DFT results

When a free-standing (011) film of 8 cation layers cut from monoclinic (P21/c) ZrO2 (at +1.5% biaxial strain, bare) is calculated with one-shot HSE06 on r²SCAN+rVV10 orbitals and geometries (remark: not checked against measurements), the specific surface energy (mean of both faces, relative to the equally strained crystal) is 1.4 J/m^2, the energy relative to the unstrained bulk monoclinic (P21/c) phase is 443.8 meV per cation and the E_rel of the parent bulk at equal strain (ref. unstrained bulk m-phase, P21/c) is 11.5 meV per cation.
When a free-standing (100) film of 6 cation layers cut from monoclinic (P21/c) HfO2 (with 2 NH3 taken up on each face per 27 Å² cell) is calculated with LDA on r²SCAN+rVV10 geometries (remark: not checked against measurements), the specific surface energy (mean of both faces, relative to the crystal and free NH3 at 0 K) is 0.1 J/m^2, the excess energy over the bulk monoclinic (P21/c) polymorph and free NH3 molecules at 0 K is 25.6 meV per cation and the adsorption energy per NH3 relative to the bare film (negative if favorable) is -1.651 eV.
We ran one-shot HSE06 on r²SCAN+rVV10 orbitals and geometries on a free-standing (101) film of 5 cation layers cut from tetragonal (P42/nmc) Hf0.5Zr0.5O2 (indexed on a 3.6 × 3.6 × 5.2 Å cell, Hf and Zr in alternate planes, with 4 H2O taken up on each face per 45 Å² cell) (remark: the same calculation in r2SCAN+rVV10 missed its lab check; it may have no barrier to the lower form; only metastable) and found that its specific surface energy (mean of both faces, relative to the crystal and free H2O at 0 K) is -0.2 J/m^2 and its adsorption energy per H2O relative to the bare film (negative if favorable) is -0.955 eV.